NiAl$_2$O$_4$ (Imma, orthorhombic) by DFT (r2SCAN) => mass per unit volume 4.52 g/cm3, cohesion energy 6.00 eV atom⁻¹ [experiment: NiAl2O4 (cubic, Fd-3m): density 4.45 g/cm³ (theoretical density)]
Li$_4$CoFe$_2$O$_7$ (C2, monoclinic) by r²SCAN+U => calculated smallest direct gap 1.81 eV
KPbF3 (Cmc21) by PBE0 => ΔH$_f$ -2.54 eV atom⁻¹
Te2Br (Pmmn) by DFT (r2SCAN) => mass per unit volume 4.68 g/cm3, signed distance to the hull of all other phases (positive above) 29 meV/atom, cohesion energy 2.11 eV atom⁻¹ [experiment: Te2Br (Pnma): density 5.61 g/cm³ (single crystal, observed density, direct density measurement)]
double perovskite Ba$_2$LuTaO$_6$, compare: mixture by PBEsol against the same mixture => PBEsol decomposition energy ΔE$_{decomp}$ (compound minus competing-phase mixture) -88 meV/atom
CsNp$_2$O$_7$ (P4mm, tetragonal) by DFT (r2SCAN) => mass per unit volume 6.47 g/cm3, signed distance to the hull of all other phases (positive above) 40 meV/atom, cohesion energy 5.63 eV atom⁻¹
LiAg(OH)$_2$ (C2, monoclinic) by hybrid DFT (HSE06) => calculated band-gap energy 3.11 eV
AgSrSF (P4/nmm, tetragonal) by DFT (r2SCAN) => incompressibility 65 GPa
Rb$_3$CaMgSbO$_6$ (C2, monoclinic) by DFT (r2SCAN) => ΔH$_f$ -2.10 eV atom⁻¹
BaAg$_3$Al$_2$ (P6/mmm, hexagonal) by DFT (r2SCAN) => total magnetic moment per atom 0.00 μ_B/atom
Ag$_2$HgS$_2$ (C2/m, monoclinic) by hybrid DFT (HSE06) => calculated smallest direct gap 2.27 eV
CsNaLi2(N3)4 (C2/m) by DFT (r2SCAN) => ΔH$_f$ -0.09 eV atom⁻¹